{"formula": "(101) surface of α-cristobalite SiO2 with 4.9 Q³ silanols/nm²", "case": "band of the symmetric B-O stretch of OH bonded to B (mixed with the Si-O stretch of O bonded to B and Si; motion of the slab's own bonds; one mode per cell) at the reacting site before the step B-O-H* + HfCl4 → B-O-HfCl3* + HCl (earlier: BCl3 binds at O-H and loses Cl as HCl, then H2O replaces the grafted group's Cl with OH, releasing HCl (twice)), 1.6 nm² cell", "xc": "DFT (PBEsol)", "mean length of the stretching bonds [Å]": 1.378}
{"formula": "pristine Ru(0001) slab", "case": "band of the W-C stretch of C bonded to O, Ru and W (mixed with the skeletal bend at C bonded to O and W; skeletal bend at W bonded to four C and four Ru; 2 modes per cell) at the reacting site after the step W(CO)5* → W(CO)4* + CO* (earlier: W(CO)6 dissociates at its bond to CO), 1.0 nm² cell", "xc": "DFT (PBEsol)", "remark": "the product may have lower forms", "mean length of the stretching bonds [Å]": 2.009}
{"formula": "bare Si(100), with buckled dimers (p(2×2))", "case": "band of the symmetric C-H stretch of CH3 bonded to N (5 modes per cell) at the reacting site after the step HfCp(NMe2)3 → Hf(C5H5)(NMe2)2* + NMe2*, 1.2 nm² cell", "xc": "r²SCAN+rVV10", "remark": "the product may have lower forms", "mean length of the stretching bonds [Å]": 1.098, "Cartesian force constant between the bond's two atoms (along the bond) [eV/Å²]": 28.2}
{"formula": "Mo(110) with O occupying threefold hollows at half-monolayer coverage, (2×1)", "case": "band of the symmetric N-H stretch of weakly hydrogen-bonded NH2 bonded to two Mo (one mode per cell) at the reacting site after the step NH3 → NH2* + H* (NH3 dissociates at a bond to H), 1.1 nm² cell", "xc": "DFT (PBEsol)", "remark": "the product may have lower forms", "mean length of the stretching bonds [Å]": 1.031}
{"formula": "amorphous InGaZnO4 surface carrying 6.9 × 10¹⁴ OH/cm²", "case": "band of the O-H stretch of OH bonded to Ga and In (one mode per cell) at the reacting site before the step O-H* + Si(OEt)4 → O-Si(OEt)3* + EtOH, 1.2 nm² cell", "xc": "r²SCAN+rVV10", "remark": "one small patch, and a learned potential made the glass", "mean length of the stretching bonds [Å]": 0.965, "Cartesian force constant between the bond's two atoms (along the bond) [eV/Å²]": 48.9}
{"formula": "a-Si3N4 with 4.3 NH2 sites/nm² and 4.3 NH sites/nm²", "case": "band of the antisymmetric N-C stretch of CH3 bonded to N (mixed with the rock of CH3 bonded to N; the lower in wavenumber of 2 such; one mode per cell) at the reacting site after the step N-H* + Hf(NMe2)4 → N-Hf(NMe2)3* + HNMe2, 1.2 nm² cell", "xc": "r²SCAN+rVV10", "remark": "one small patch, and a learned potential made the glass; the product may have lower forms", "mean length of the stretching bonds [Å]": 1.479, "Cartesian force constant between the bond's two atoms (along the bond) [eV/Å²]": 17.2, "share of the named motion in the band [%]": 53}
{"formula": "(-111) facet of monoclinic HfO2 hydroxylated to 2.3 terminal and 2.3 bridging OH sites per nm²", "case": "band of the Mo-Cl stretch of Cl bonded to Mo (mixed with the Hf-O stretch of O bonded to Hf and Mo; one mode per cell) at the reacting site before the step O-MoO2Cl* + H2O → O-MoO2(OH)* + HCl (earlier: MoO2Cl2 binds at O-H and loses Cl as HCl), 1.3 nm² cell", "xc": "rev-vdW-DF2", "mean length of the stretching bonds [Å]": 2.274}
{"formula": "hydroxylated α-Al2O3(0001), with 15.3 bridging OH per nm²", "case": "band of the Al-O stretch of OH bonded to two Al (mixed with the bend of OH bonded to two Al; one mode per cell) at the reacting site after the step O-H* + SiPh(OMe)3 → O-SiPh(OMe)2* + MeOH, 1.4 nm² cell", "xc": "rev-vdW-DF2", "remark": "the product may have lower forms", "mean length of the stretching bonds [Å]": 1.817}
{"formula": "pristine Ir(111) slab", "case": "band of the symmetric Mo-O stretch of O bonded to Ir and Mo (one mode per cell) at the reacting site before the step MoO2Cl* → MoO2* + Cl* (earlier: MoO2Cl2 dissociates at its bond to Cl), 1.0 nm² cell", "xc": "rev-vdW-DF2", "mean length of the stretching bonds [Å]": 1.779}
{"formula": "bare (-111) surface of monoclinic ZrO2", "case": "band of the antisymmetric C-H stretch of CH3 bonded to Si (6 modes per cell) at the reacting site after the step SiMe3(NMe2) → SiMe3* + NMe2*, 1.3 nm² cell", "xc": "r²SCAN+rVV10", "remark": "the product may have lower forms", "mean length of the stretching bonds [Å]": 1.095, "Cartesian force constant between the bond's two atoms (along the bond) [eV/Å²]": 29.9}
{"formula": "pristine Al(111) slab", "case": "band of the antisymmetric N-C stretch of CH3 bonded to N (mixed with the rock of CH3 bonded to N; the higher in wavenumber of 2 such; 4 modes per cell) at the reacting site after the step Hf(NMe2)4 → Hf(NMe2)3* + NMe2*, 1.1 nm² cell", "xc": "r²SCAN+rVV10", "remark": "the product may have lower forms", "mean length of the stretching bonds [Å]": 1.452, "Cartesian force constant between the bond's two atoms (along the bond) [eV/Å²]": 19.7, "share of the named motion in the band [%]": 71}
{"formula": "pristine W(110) slab", "case": "band of the symmetric Si-C stretch of CH3 bonded to Si and W (one mode per cell) at the reacting site after the step SiMe3(NMe2) → SiMe3* + NMe2*, 1.1 nm² cell", "xc": "DFT (PBEsol)", "remark": "the product may have lower forms", "mean length of the stretching bonds [Å]": 1.918}